First-principles data

(10-11)-oriented omega-Ti surface, thickness t = 6.8 Å by GGA-PBEsol → surface formation energy 2.22 J/m² [measured: Ti (P63/mmc): mean surface energy 1.7 J/m²]
(001)-oriented Sc4O5 surface (I4/m, tetragonal), thickness t = 4.3 Å by HSE06 (remark: doubtful: it includes the strain energy of another functional's geometry) → surface formation energy 0.87 J/m²
(111)-oriented TaFr2Cl6 surface (Fm-3m, cubic), thickness t = 18.0 Å by r²SCAN → surface formation energy 0.09 J/m²
(001)-oriented TiCuGe surface (I4/mmm, tetragonal), thickness t = 13.0 Å by r²SCAN → surface formation energy 1.60 J/m²
(110)-oriented HfS surface (I41md, tetragonal), thickness t = 13.1 Å by r2SCAN+D3(BJ) → surface formation energy 2.05 J/m²
(100)-oriented Ga3CuGd surface (I4mm, tetragonal), thickness t = 8.2 Å by PET-OMat-S (machine-learned potential) → surface formation energy 1.04 J/m²
(110)-oriented MgGeN2 surface (I-42d, tetragonal), thickness t = 6.6 Å by GGA-PBEsol → surface formation energy 1.86 J/m²
(101)-oriented CuPt5Co4 surface (P4/mmm, tetragonal), thickness t = 10.6 Å by GGA-PBEsol → surface formation energy 2.40 J/m²
(100)-oriented Al2Pt2Ba surface (P4/nmm, tetragonal), thickness t = 8.9 Å by MACE-MPA-0 (machine-learned potential) → surface formation energy 0.75 J/m²
(010)-oriented TiMn2S4 surface (C2/m, monoclinic), thickness t = 8.2 Å by BEEF-vdW (remark: doubtful: it includes the strain energy of another functional's geometry) → surface formation energy 0.54 J/m²
(11-20)-oriented AlB2-type MoB2 surface, thickness t = 7.5 Å by LDA (remark: doubtful: it includes the strain energy of another functional's geometry) → surface formation energy 2.94 J/m²
(110)-oriented CuAuSi surface (F-43m, cubic), thickness t = 6.1 Å by GGA-PBEsol → surface formation energy 1.07 J/m²
Na2UO4 (Pbam), (100) surface, 5.7 Å film by PBEsol+U+D3(BJ) → surface formation energy 0.86 J/m²
(110)-oriented AgLuCs2F6 surface (Fm-3m, cubic), thickness t = 12.9 Å by WC (remark: doubtful: it includes the strain energy of another functional's geometry) → surface formation energy 0.31 J/m²
(110)-oriented Fe4TaHf5 surface (P4/mmm, tetragonal), thickness t = 4.4 Å by GGA-PBEsol → surface formation energy 2.16 J/m²
(010)-oriented Cd4MgSe2Te3 surface (Cm, monoclinic), thickness t = 4.5 Å by MACE-MPA-0+D3(BJ) (machine-learned potential) → surface formation energy 0.35 J/m²
(010)-oriented Ba2CN2Br2 surface (C2/m, monoclinic), thickness t = 11.5 Å by HSE06 → surface formation energy 0.31 J/m²
(110)-oriented CuY3O6 surface (P-1, triclinic), thickness t = 5.8 Å by HSE06 → surface formation energy 0.88 J/m²
(11-20)-oriented Th2N2S surface (P-3m1, trigonal), thickness t = 4.0 Å by CHGNet 0.3.0 (machine-learned potential) → surface formation energy 0.75 J/m²
(110)-oriented Pt2Ta surface (Immm, orthorhombic), thickness t = 11.4 Å by vdW-DF-cx (remark: doubtful: it includes the strain energy of another functional's geometry) → surface formation energy 2.52 J/m²
(10-11)-oriented Sn4AgPd2 surface (R-3m, rhombohedral), thickness t = 3.7 Å by MACE-MPA-0 (machine-learned potential) → surface formation energy 0.50 J/m²
(101)-oriented NiPtTa4 surface (P4/mcc, tetragonal), thickness t = 3.9 Å by PET-OMat-S (machine-learned potential) → surface formation energy 2.46 J/m²
(010)-oriented Ti2ScN2 surface (Immm, orthorhombic), thickness t = 4.1 Å by MS1 (remark: doubtful: it includes the strain energy of another functional's geometry) → surface formation energy 1.84 J/m²
FeCo3Ni8 (P-31m), (10-10) surface, 11.0 Å film by r²SCAN (remark: doubtful: it includes the strain energy of another functional's geometry) → surface formation energy 2.60 J/m²
(100)-oriented HgPdCs2Cl6 surface (I4/mmm, tetragonal), thickness t = 7.4 Å by GGA-PBEsol → surface formation energy 0.16 J/m²
(010)-oriented Sn3Pd2Ca3 surface (C2/m, monoclinic), thickness t = 9.2 Å by BEEF-vdW (remark: doubtful: it includes the strain energy of another functional's geometry) → surface formation energy 0.87 J/m²
(10-10)-oriented RuY3Ba surface (P63/mmc, hexagonal), thickness t = 13.4 Å by HSE06 (remark: doubtful: it includes the strain energy of another functional's geometry) → surface formation energy 0.54 J/m²
Zr4CN (I41md), (110) surface, 5.4 Å film by HSE06 (remark: doubtful: it includes the strain energy of another functional's geometry) → surface formation energy 2.39 J/m²
(010)-oriented ZnHgBe2S4 surface (Cm, monoclinic), thickness t = 3.7 Å by MACE-MPA-0 (machine-learned potential) → surface formation energy 0.19 J/m²
CeRu2P2 (I4/mmm), (100) surface, 4.0 Å film by HSE06 (remark: doubtful: it includes the strain energy of another functional's geometry) → surface formation energy 1.68 J/m²
(100)-oriented V2GeO6 surface (C2/m, monoclinic), thickness t = 13.8 Å by MACE-MPA-0 (machine-learned potential) → surface formation energy 0.50 J/m²
(10-10)-oriented GaAu2Mg surface (P63/mmc, hexagonal), thickness t = 11.4 Å by vdW-DF-cx (remark: doubtful: it includes the strain energy of another functional's geometry) → surface formation energy 1.60 J/m²